DFT results

crystal & symmetry & case & method & result \\
\hline
ClCrLaO$_{4}$ & P2$_{1}$/c & - & r2SCAN+U with independent particles and r2SCAN+U's gap & spread of the onset of absorption between polarisations 0.08 eV; electronic permittivity by independent particles 4.86; absorption coefficient at 589 nm 0.00 per μm; limiting solar efficiency of a film 50 nm thick 4.3 % \\
HgSnAs2 & I-42d & - & r2SCAN & volume 28.5 Å³ per atom \\
orthorhombic Ni-Zn compound Ni$_3$Zn$_5$ & Cmmm, #65 & - & r2SCAN & shear modulus 39 GPa; Young's modulus 108 GPa \\
NbBO4 & I41/amd & - & HSE06 & net moment 0.00 μB per atom \\
rhombohedral platinum telluride PtTe & R$\bar{3}$m, #166 & - & the Boltzmann equation for a metal (on r2SCAN's electron-phonon coupling, with PBEsol's spin-orbit correction) & mean free path of electrons at 300 K in r2SCAN, with any correction for spin-orbit coupling 8.7 nm; phonon-limited resistivity at 300 K in r2SCAN, with any correction for spin-orbit coupling 15.64 μΩ cm; resistivity at 300 K of a square wire 8 nm wide in r2SCAN, with any correction for spin-orbit coupling 25.0 μΩ cm; Drude lifetime of the electrons at 300 K in r2SCAN, with any correction for spin-orbit coupling 10.6 fs; ratio of the highest to the lowest resistivity by direction 2.42; phonon-limited resistivity at 300 K along the best direction 12.58 μΩ cm \\
tetragonal Ta-Mo compound TaMo$_4$ & I4/m, #87 & (341) surface & r2SCAN & surface energy 3.20 J/m² \\
Pd5Ge & C2/m & (011) surface & r2SCAN & work function 4.80 eV \\
tetragonal magnesium cadmium zinc telluride MgCdZn$_2$Te$_4$ & I$\bar{4}$, #82 & - & DD-r2SCANH with spin-orbit coupling & excess of the least direct gap over the band gap by DD-r2SCANH 0.00 eV \\
tetragonal magnesium mercury zinc selenide Mg$_2$HgZnSe$_4$ & I$\bar{4}$2m, #121 & - & Boltzmann equation in r2SCAN+rVV10 & share of the lattice thermal conductivity that is tunnelling between modes at 300 K by the Boltzmann equation in r2SCAN 4.14 %; ratio of the best direction's lattice thermal conductivity to the worst's at 300 K by the Boltzmann equation in r2SCAN 1.22; lattice thermal conductivity in its worst direction at 300 K by the Boltzmann equation in r2SCAN 2.05 W/(m K); mean width of the phonons, as a share of their frequency, at 300 K by the Boltzmann equation in r2SCAN 2.06 %; mean lattice thermal conductivity at 300 K by the Boltzmann equation in r2SCAN 2.35 W/(m K); mean lattice thermal conductivity in r2SCAN with dispersion forces at 300 K in grains of 50 nm 1.3 W/(m K) \\
trigonal strontium bismuth oxide SrBi$_2$O$_6$ & P$\bar{3}$1m, #162 & - & G0W0@r2SCAN (with r2SCAN's spin-orbit coupling added) & calculated least direct gap by G0W0 with spin-orbit coupling 3.53 eV; calculated excess of the least direct gap over the band gap by G0W0 with spin-orbit coupling 0.18 eV \\
rhombohedral Y$_2$AsSe & R$\bar{3}$m, #166 & (10$\bar{1}$4) surface & r2SCAN & work function 2.78 eV \\
antiperovskite Mn3CuN & Pm-3m & - & r2SCAN & density 6.60 g/cm³; energy above competing phases 24 meV/atom; cohesive energy 4.00 eV/atom; states at Fermi level 0.29 per eV per atom \\
monoclinic Sc$_3$SbSe$_2$ & C2/c, #15 & wavelength: 633, thickness: 10 & PBEsol & least plasma energy over polarisations 3.13 eV; ratio of the second-greatest to the greatest of the three principal plasma energies 0.91; reflectance at 633 nm 37 %; plasmonic quality −ε1/ε2 at 633 nm 0.00; lightness L* 68; redness a* -1 \\
zinc-blende FeN & - & - & PBEsol & shear modulus 78 GPa; Young's modulus 215 GPa \\
Cs2Li2GeO4 & P-1 & - & r2SCAN, Reuss's bound at 300 K & Reuss bulk modulus at 300 K by r2SCAN 31.5 GPa \\
monoclinic Ag$_2$In$_2$Te$_3$Se & C2, #5 & - & HSE06 & calculated band gap 0.92 eV \\